First-principles data

At the rev-vdW-DF2 level, trigonal Bi7Te10I (P3m1) shows a density of 7.46 g/cm³ and an energy above competing phases of -2 meV/atom.

At the r²SCAN level, triclinic ordered W0.6Mo0.4Te1.2S0.8 (P1) shows a density of 7.42 g/cm³, an energy above competing phases of 39 meV/atom and a cohesive energy of 4.51 eV/atom.

According to r²SCAN+U, cubic Mg3NiO4 (Pm-3m) has a density of 4.38 g/cm³ and an energy above competing phases of -5 meV/atom.

At the r²SCAN level, cubic PdGa2 (Fm-3m) shows a density of 7.87 g/cm³, an energy above competing phases of 20 meV/atom, a cohesive energy of 3.70 eV/atom and a states at Fermi level of 0.35 per eV per atom.

At the r²SCAN level, orthorhombic CaLaAgSeS2 (Imm2) shows a density of 4.76 g/cm³, an energy above competing phases of 76 meV/atom and a cohesive energy of 4.69 eV/atom.

According to r²SCAN+rVV10, K2AuAsS4 (P21/m) has a density of 3.79 g/cm³, an energy above competing phases of -7 meV/atom and a cohesive energy of 3.38 eV/atom.

At the r²SCAN level, TlPdTe (Pnma) shows a density of 8.45 g/cm³, an energy above competing phases of 71 meV/atom, a cohesive energy of 3.12 eV/atom and a states at Fermi level of 0.35 per eV per atom.

At the r²SCAN level, orthorhombic CsAgSiTe3 (P2221) shows a density of 5.13 g/cm³, an energy above competing phases of 59 meV/atom and a cohesive energy of 2.96 eV/atom.

At the r²SCAN+rVV10 level, cubic K2HfReO6 (Fm-3m) shows a density of 7.08 g/cm³, a cohesive energy of 5.93 eV/atom and a states at Fermi level of 0.224 per eV per atom.

At the r²SCAN level, monoclinic Sc14TiS18 (C2/m) shows a density of 3.34 g/cm³, an energy above competing phases of 7 meV/atom, a cohesive energy of 5.63 eV/atom and a states at Fermi level of 0.41 per eV per atom.

According to r²SCAN+rVV10, orthorhombic ZnAlAsSe (Pmm2) has a density of 4.52 g/cm³, an energy above competing phases of 40 meV/atom and a cohesive energy of 3.48 eV/atom.

According to r²SCAN, rhombohedral Nd4Ti3O12 (R-3) has a density of 6.69 g/cm³ and an energy above competing phases of 15 meV/atom.